DFT results

Sc₂GeTe (P6₃/mmc), Sb_Ge center, sublattice concentration 1/8; r2SCAN+rVV10; density of states within about 0.4 eV of the Fermi level 0.262 states/eV per atom
Zr₂Hf₃C₃N₂ (P1), neutral V_Hf center (site 3 of 3), 30 atoms per supercell; HSE12s; density of states within about 0.4 eV of the Fermi level 0.105 states/eV per atom
InAg₂Au₃ (P6̄m2), neutral In_Ag center, 24 atoms per supercell; r2SCAN; density of states within about 0.4 eV of the Fermi level 0.271 states/eV per atom
Rh₄ZrLa₂Sb₃ (P4̄m2), Pb_Sb center (5-fold site), sublattice concentration 1/9; r2SCAN+rVV10; density of states within about 0.4 eV of the Fermi level 0.687 states/eV per atom
ZrAu6Ag (C2/m), neutral Ag vacancy, 32-atom cell; r2SCAN+SOC; density of states within about 0.4 eV of the Fermi level 0.409 states/eV per atom
Ti4Al (C2/c), Tl substituting for Al, 1 in 6; mBEEF (remark: doubtful: the average over energy may be far from the value at the Fermi level itself, and can even change the other way); density of states within about 0.4 eV of the Fermi level 1.226 states/eV per atom
Pt₇Ti (C2/m), Zr_Ti center, sublattice concentration 1/4; PBEsol; density of states within about 0.4 eV of the Fermi level 0.827 states/eV per atom
Sn₂Ru₃Sc (P3̄m1), neutral Sc_Sn center (site 1 of 3), 36 atoms per supercell; HSEsol; density of states within about 0.4 eV of the Fermi level 0.316 states/eV per atom